Simulation summary

* MgO, (100) slab: r2SCAN surface energy 1.1 J/m2 [experiment: surface energy = 1.2 J/m² ((100) face, fracture energy, fracture experiments)]
* Cd3Te2Se [Cc], (101) slab: r²SCAN+rVV10 surface energy 0.4 J/m2